1. BaPdPtIn2 (P4/nmm): r²SCAN D_calc 9.04 g cm⁻³, decomposition energy (negative if stable) -1 meV atom⁻¹, atomisation energy per atom 4.07 eV per atom, density of states at the Fermi energy 0.57 per eV per atom
2. La4Os12Ir3As49 (R-3): r²SCAN computed band gap 0.18 eV